α-aluminium oxide, copper at the aluminum position (Cu(Al)), charge +1, spin 1/2, about C1 symmetry, nucleus: O with 3 Al at 1.87 to 1.99 Å and 1 Cu at 1.96 Å, 1.96 Å from the atom with the most spin
functional: r2SCAN on HSE06 geometries
remark: in a test radical the isotropic part was over 25% off the all-electron value
isotropic part of the ¹⁷O hyperfine tensor: -37.8 MHz
oxygen-17 anisotropic hyperfine constant b, defined by A∥ = a + 2b: -20.8 MHz

(3 NH2 + 1 NH3) per 4 top Al atoms on AlN(0001), reaction N-H* + MoOF4 → N-MoOF3* + HF, 1.00 nm² cell, gas at 10 Pa
functional: transition-state theory on HSE06-D3(BJ)//r2SCAN+rVV10
remark: r2SCAN+rVV10 missed its lab check on sticking probabilities; an unconfirmed saddle; includes a surface proton's move; other bonds change too; the polar slab has an unscreened field; the saddle may be that of another motion; with estimated vibrations
activation energy for reaction out of the adsorbed state from the Arrhenius equation at 250 °C: 0.69 eV
log10 of the rate constant from the adsorbed state in s⁻¹ at 250 °C: 7.9

the gas-phase dissociation SnMe3⁺ → SnMe2 + CH3⁺
functional: ωB97M-V//ωB97X-D3(BJ)
remark: not checked against measurements
ΔE_diss(0 K): 5.10 eV

densified amorphous SiO2, one triplet O2 molecule, at one cell's bottleneck, in a ring of 10 Si and 10 O atoms, centred 1.96 Å from the nearest atom of the undisturbed glass, closest contact O to O 2.38 Å, at the transition state
functional: r2SCAN+rVV10
remark: the glass is a bond-switching model; the search can miss sites where the gas takes an electron or reacts
highest harmonic vibrational wavenumber of the guest in the rigid glass: 1620 cm⁻¹
guest harm. vib. freq. (2nd highest, glass fixed): 310 cm⁻¹
rigid-host harmonic frequency ω of guest mode 3 (in descending order of frequency): 240 cm⁻¹
4th highest harmonic frequency from the guest-only partial Hessian: 180 cm⁻¹
5th highest harmonic frequency from the guest-only partial Hessian: 140 cm⁻¹

elementary step RhCl(CO)2* → Rh(CO)2* + Cl* on CO-covered Rh(111) with 7.9 preadsorbed CO per nm², 1.01 nm² cell
functional: harmonic transition-state theory on rev-vdW-DF2
remark: this method missed its lab check on clean surfaces' barriers; the barrier may be too high, as the path starts above the reactants' lowest state; the layer rearranges into a higher form than its reference, and a lower one may exist; any barrier to entering the layer is left out; may be too fast, as any rise to the separated fragments isn't counted
log10 of the probability of reaction per impinging gas molecule at 300 °C, provided the layer does not block it: 0.0

bare Au(111), ordered monolayer of the thiol C6HF5S (R-SH → RS* + ½ H2, R = pentafluorophenyl), 2.75 molecules per nm², 1 per cell
functional: optB88-vdW on rev-vdW-DF2 geometries
remark: not checked against measurements; noisy by about 0.05 eV; without the herringbone reconstruction
Φ_bare: 5.49 eV

clean TiN(100), reaction MoF6 → MoF5* + F* at a full inhibitor layer of 3-hexyne (bound by hexyne → C6H9* + ½ H2; 2.8 per nm²), less one molecule per cell,, 1.78 nm² cell, gas at 10 Pa
functional: transition-state theory on rev-vdW-DF2//r2SCAN+rVV10
remark: not checked against measurements; an unconfirmed saddle; its electronic state is in doubt; with estimated vibrations
activation energy for reaction out of the adsorbed state from the Arrhenius equation at 400 °C: 0.52 eV
log10 of the rate constant from the adsorbed state in s⁻¹ at 400 °C: 9.3
log10(k_rev/s⁻¹) at 400 °C: -1.7
decadic logarithm of the reaction probability per incident molecule at 400 °C: 0.0

neutral Sn atom interacting with a neutral Lu atom in vacuum, lowest electronic state found, spin-unrestricted
functional: scalar-relativistic r2SCAN
mean-square total spin ⟨S²⟩ at a distance of 0.9 Å: 3.77
mean-square total spin ⟨S²⟩ at a distance of 1 Å: 3.76
mean-square total spin ⟨S²⟩ at a distance of 1.1 Å: 0.76
mean-square total spin ⟨S²⟩ at a distance of 1.2 Å: 0.76
mean-square total spin ⟨S²⟩ at a distance of 1.3 Å: 0.76
mean-square total spin ⟨S²⟩ at a distance of 1.4 Å: 0.76

Y3 Zn11 in No. 71, r2SCAN structure, axes a < b < c
functional: r2SCAN + spin-orbit coupling + Boltzmann transport with a constant mean free path
remark: the same calculation in r2SCAN missed its lab check
Hall carrier density at 295 K from the absolute value of the average Hall coefficient: 3.75 ×10²² cm⁻³
μ_Hall/ℓ (T = 295 K, MFP ℓ in nm): 1.04 cm2/V·s

a-HfO2 slab with 6.7 surface OH per nm², reaction [C2H5O]* + HfCp(NMe2)3 → NMe2* + [C2H5O]Hf(C5H5)(NMe2)2 (HfCp(NMe2)3 = (cyclopentadienyl)tris(dimethylamido)hafnium) at a full inhibitor layer of ethanol (bound by EtOH + OH* → C2H5O* + H2O; 5.9 per nm²), less one molecule per cell,, 1.19 nm² cell
functional: rev-vdW-DF2//r2SCAN+rVV10
remark: not checked against measurements; a higher saddle may lie on the way; from a constrained structure, not a true saddle; one patch of a glass that a learned potential made; the constraint may raise the top
energy of the transition state with respect to the separated reactants: 2.38 eV
activation energy from the adsorbed state: 3.17 eV

one Zn atom on a substrate-free GaS single layer with an isolated S vacancy in the uppermost S plane
functional: RPBE on r2SCAN+rVV10 geometries
remark: not checked against measurements; a trap on the path costs more to leave
out-of-plane diffusion barrier across the sheet from the top side, from the landing site: 1.61 eV
Eb(bottom→top) through the sheet, referenced to the landing site: 1.59 eV

gaseous BMe2(NCO), name: (isocyanato)dimethylborane
functional: binary-encounter-Bethe (BEB) theory on Hartree-Fock orbitals with an ωB97M-V threshold
remark: not checked against measurements
Maxwellian EII rate coefficient at kT_e = 2 eV: 1.3e-16 m³/s
Maxwellian EII rate coefficient at kT_e = 3 eV: 1.3e-15 m³/s
Maxwellian EII rate coefficient at kT_e = 5 eV: 1.1e-14 m³/s
Maxwellian EII rate coefficient at kT_e = 10 eV: 6.5e-14 m³/s